Simulation summary

We ran r²SCAN on CdPdO2 (space group Pmna, #53) and found that its effective mass of electrons is 0.58 m0. We ran GGA-PBEsol on the (110) facet of alpha-CuInSe2 (12.2 Å thick film) and found that its electron affinity (EA) is 4.55 eV. In experiments on CuInSe2 (chalcopyrite, I-42d), the electron affinity is 4.6 eV (300 K). We ran r²SCAN on the (100) surface of MgAlB4 (space group Immm) (9.1 Å film) and found that its mean nearest-neighbour (NN) spacing is 1.915 angstrom, its slab thickness between the outermost nuclei is 8.101 angstrom and its shortest nearest-neighbor distance is 1.597 angstrom. We ran vdW-DF-cx on ordered CaSe0.5S0.5 (space group P4/mmm, #123) and found that its bulk modulus K is 56 GPa. We ran MACE-MPA-0 (machine-learned potential) on Ca4PSbO (space group I4mm, #107) and found that its V/N is 24.5 Å³ per atom. We ran GGA-PBE on the (010) surface of Si2GeN4 (space group P21/m) (4.4 Å film) and found that its ionization potential is 5.79 eV. When a neutral vacancy on the Si sublattice (VSi) in YSi2 (space group P6/mmm, #191) (24-atom supercell) is calculated with GGA-PBEsol, the density of states within about 0.4 eV of the Fermi energy is 0.462 states/eV per atom. When C substituting for N in Zr2N (space group P42/mnm) (1 in 8) is calculated with GGA-PBEsol, the substitution energy is 2.20 eV. We ran vdW-DF2 on a 2D sheet of InSbTe3 (space group R3m, #160) (1 layer thick) (remark: doubtful) and found that its ionization potential is 5.39 eV. When a 2D sheet of ordered In0.5Ga0.5Se (space group R3m, #160) (3 layers thick) is calculated with HSE (remark: doubtful), the ionization potential is 6.01 eV. We ran PBE+D4 on a neutral vacancy on the Te sublattice (VTe) (next to 1 Cd and 3 Zn) in Cd2ZnSeTe2 (space group P3m1, #156) (24-atom simulation cell, with respect to the elemental phases) and found that its energy of formation is 2.85 eV. We ran HSE06+D3(BJ)-ATM on MgSiN2 (space group P3m1, #156) and found that its calculated band gap is 2.89 eV. In experiments on MgSiN2 (Pna21), the band gap is 5.6 eV (X-ray emission and absorption).